SnHgNa2Se4 (I-4), (100) facet, 10.1 Å thick film by HSE06 hybrid DFT => ionization energy 5.96 eV
B5P2AsSb2 (C2), (100) facet, 7.7 Å thick film by DFT (PBEsol) => ionization energy 4.81 eV